## bond scission in adsorbed CO2 yielding CO* + O* on the Ni/Si termination of NiSi(010) (Miller indices for b < a < c)
optB88-vdW//rev-vdW-DF2 results
remark: not checked against measurements
reaction energy relative to isolated adsorbed species, without coadsorbate interactions: -0.74 eV

## hydrogenated amorphous silicon carbonitride (SiCN:H) with 39% H (modelled as Si36N22C28H54), reaction Si-C + H2O → Si-OH + H-C of one molecule with one Si-C bond, lowest found in a search over such bonds
r2SCAN on r2SCAN+rVV10 geometries results
remark: the same calculation in r2SCAN+rVV10 missed its lab check on reaction energies; the glass is a bond-switching model
reaction energy ΔE referenced to the isolated molecule and the bare glass, negative if favorable: -2.01 eV

## Rh(111) with 1.0 F per nm² on its terrace, etch step *RhF + *F → RhF2(g) (the Rh is an adatom, and takes F from the terrace), 0.99 nm² cell
rev-vdW-DF2//r2SCAN+rVV10 results
remark: not checked against measurements; its electronic state is in doubt; r2SCAN+rVV10's magnetism here may be an artefact
surface reaction energy before product desorption: -0.24 eV

## the reaction CH3CH2OH* + F* → CH3CH2O* + HF* on W(110)
r2SCAN+rVV10//rev-vdW-DF2 results
remark: not checked against measurements
reaction energy relative to isolated adsorbed species, without coadsorbate interactions: 0.09 eV

## SiH3N(CH3)2* → N(CH3)2* + SiH3* on Si-terminated Mo5Si3(110)
r2SCAN+rVV10//rev-vdW-DF2 results
remark: not checked against measurements
reaction energy relative to isolated adsorbed species, without coadsorbate interactions: -0.83 eV

## dried a-SiO2 substrate with strained Si exposed at the surface and free OH at 1.4 groups/nm², reaction O-H* + PH3 → O-PH2* + H2, slab cell with a surface area of 1.45 nm²
ωB97M-V//r2SCAN+rVV10 results
remark: not checked against measurements; one patch of a glass that a learned potential made; other bonds change too; the slab has a lower form
reaction energy to the adsorbed products, relative to the separated reactants: 0.08 eV
reaction energy from the separated reactants to the separated products: 0.11 eV
gaseous product desorption energy: 0.03 eV

## the reaction AlH3* + RhCl3* → AlH3Cl* + RhCl2* on Al/Rh-terminated RhAl(110)
RPBE//rev-vdW-DF2 results
remark: this method puts whole depositions too far uphill
reaction energy relative to isolated adsorbed species, without coadsorbate interactions: -1.31 eV

## hydrogen-terminated silicon (110) surface with one H atom on each topmost Si, reaction Si-H* + SiHCl3 → Si-Cl* + SiH2Cl2, slab cell with a surface area of 1.25 nm²
ωB97M-V//r2SCAN+rVV10 with a CCSD(T) cluster correction results
remark: not checked against measurements
reaction energy to the adsorbed products, relative to the separated reactants: -0.33 eV
reaction energy from the separated reactants to the separated products: 0.01 eV
gaseous product desorption energy: 0.34 eV

## Sc(CH3CH(CH2)CH3)Br2* + H* → ScBr2* + CH3CH(CH3)CH3* on the Al/Sc-terminated Al3Sc(111) surface
rev-vdW-DF2 results
remark: this method puts whole depositions too far uphill
reaction energy relative to isolated adsorbed species, without coadsorbate interactions: 0.01 eV

## reaction CO* → C* + O* on Mo/N-terminated β-Mo2N(001)
rev-vdW-DF2 results
remark: not checked against measurements
reaction energy relative to isolated adsorbed species, without coadsorbate interactions: -1.06 eV

## cyclo[C(CH)CCHCHCH]* → CHCCHCHCHC* on Pt(111)
optB88-vdW//rev-vdW-DF2 results
remark: not checked against measurements
reaction energy relative to isolated adsorbed species, without coadsorbate interactions: -0.55 eV

## the reaction Ru(cymene)* + O* → Ru(cyclo[C(CH(CH3)2)CHCHC(CH2)CHCH])* + OH* on Ru(0001), cymene: p-cymene
RPBE//rev-vdW-DF2 results
remark: this method puts whole depositions too far uphill
reaction energy relative to isolated adsorbed species, without coadsorbate interactions: 1.28 eV

## H atom transfer from adsorbed CH3CCH to the Si-terminated NiSi2(111) surface, leaving CH3CC*
rev-vdW-DF2 results
remark: not checked against measurements
reaction energy relative to isolated adsorbed species, without coadsorbate interactions: 0.74 eV

## amorphous TiO2 with 4.1 OH per nm², reaction O-[C3H9Si]* + Hf(NMe2)4 → O-Hf(NMe2)3* + [C3H9Si]NMe2 (Hf(NMe2)4 = tetrakis(dimethylamido)hafnium) at a full inhibitor layer of (dimethylamino)trimethylsilane (bound by SiMe3(NMe2) + H* → SiC3H9* + C2H7N; 3.4 per nm²), less one molecule per cell,, 1.46 nm² cell
HSE06-D3(BJ)//r2SCAN+rVV10 results
remark: not checked against measurements; one patch of a glass that a learned potential made
reaction energy to the adsorbed products, relative to the separated reactants: -0.43 eV
reaction energy from the separated reactants to the separated products: -0.49 eV

## reaction Mo(N(CH3)2)4* + O* → Mo(CH3NCH2)(N(CH3)2)3* + OH* on Mo(321)
r2SCAN+rVV10//rev-vdW-DF2 results
remark: this method puts whole depositions too far uphill
reaction energy relative to isolated adsorbed species, without coadsorbate interactions: -0.05 eV

## I atom transfer from adsorbed TiI2 to the Al-terminated Al3Ti(110) surface, leaving TiI*
r2SCAN+rVV10//rev-vdW-DF2 results
remark: this method puts whole depositions too far uphill
reaction energy relative to isolated adsorbed species, without coadsorbate interactions: 0.50 eV